tetragonal LaY$_{2}$AlN (P4/mmm); PET-OMAD-S (machine-learned potential); compression modulus 77 GPa
tetragonal MgAg$_{2}$SiTe$_{4}$ (I-42m); DFT-r2SCAN; cell volume per atom 31 Å3/atom
MgNi2AuN (#123); AM05; formation energy from the elements -0.3 eV per atom
NbNiIrPt (Pmmm); DFT-HSE06; D(E) averaged from about 0.2 eV below to about 0.2 eV above E$_{F}$ 0.246 states/eV per atom; mean Fermi velocity ⟨v$_{F}$⟩ 4.690 10⁵ m/s; polycrystalline shear modulus in the Voigt-Reuss-Hill approximation 140.4 GPa; Young's modulus (Voigt–Reuss–Hill average) 361.9 GPa; VRH Poisson's ratio 0.288; polycrystalline P-wave velocity 5.458 km s⁻¹
monoclinic Tl$_{2}$PbICl$_{3}$ (Cm); MVS; CBM effective mass 0.76 m_e
BaCaZn2Sn2 (P-3m1); DFT-r2SCAN; D(E) averaged from about 0.2 eV below to about 0.2 eV above E$_{F}$ 0.147 states/eV per atom
monoclinic ZrSeTe (C2/m), +1.6% uniaxial strain along [100], other dimensions held; rVV10; minimum optical phonon frequency ω$_{min}$ at the Γ point (imaginary modes negative) 61.18 cm⁻¹
Cu2InGaSe2S2 (Fmm2), -0.75% uniaxial strain along [010]; DFT-PBEsol; strain energy per atom 0.351 meV atom⁻¹; σ$_{uniaxial}$ (tensile > 0) -0.712 GPa
MgZnSnO4 (Imma); r2SCAN+rVV10 (remark: doubtful: it includes the strain energy of another functional's geometry); formation energy from the elements -2.2 eV per atom
BaCaCuGa (R3m); DFT-PBEsol; cell volume per atom 31 Å3/atom
tetragonal Cd$_{2}$SnSiP$_{4}$ (I-4), +2.4% biaxial strain in the (110) plane, other dimensions held; DFT-HSE06; computed lowest direct bandgap 1.655 eV
Li2HgSiSe4 (I-42m); rev-vdW-DF2; cell volume per atom 24 Å3/atom